Computed values

Task: estimate the DFT-r2SCAN result for Ca2BeP2 (Cmc21, orthorhombic).
Answer: formation energy -1.1 eV/atom